First-principles data

When I-42d AgGaSe2(101) on Pa-3 RuSe2(100) is calculated with r2SCAN+rVV10 with HSE06 band edges, the VBM of the film relative to the substrate is 0.49 eV and the CBM of the film relative to the substrate is 0.65 eV.
When the a-P$_{0.5}$Sc$_{0.5}$O$_{1.22}$N$_{0.52}$–4H-SiC interface is calculated with dielectric-dependent PBE0 (remark: a learned potential made the glass), the calculated forbidden gap width of the dielectric is 5.961 eV.
We ran r2SCAN on the Si(110)–C$_{49}$-TiSi$_2$ interface, with P segregated at the interface and found that its interfacial energy is 1.10 J/m^2.
When the InAs$_{1-x}$P$_x$ (x = 0.9375)/In$_x$Al$_{1-x}$As (x = 0.4375) heterojunction, strained to InP (001) is calculated with HSE06+SOC, the CBM of the second layer relative to the first layer is 0.338 eV, the VBM of the first layer relative to the second layer is -0.120 eV, the calculated band gap E$_g$ of the first layer is 1.309 eV and the calculated band gap E$_g$ of the second layer is 1.528 eV.
When Ni2Ge on Si(110) is calculated with r2SCAN with HSE06 band edges, the electron barrier height is 0.47 eV and the hole barrier height is 0.65 eV.
When CdP$_2$(100)/SrTe(100) is calculated with r2SCAN+rVV10 with HSE06 band edges, the VBM of the film relative to the substrate is 0.31 eV and the CBM of the film relative to the substrate is 0.23 eV.
When Os(0001)/Nb$_2$O$_5$(100) is calculated with r2SCAN+rVV10, the minimum distance across the interface d$_{min}$ is 2.04 Å and the interface dipole potential is -0.37 eV.
We ran r2SCAN+rVV10 on a Sb(0001) coating on anatase-type TiO$_2$(101) (remark: this method failed a lab check: a work of adhesion's change between two substrates) and found that its W$_{sep}$ is 0.34 J/m^2, its work of adhesion (lesser of the work of separation and twice the metal surface energy) is 0.34 J/m^2 and its contact angle is 83 degrees.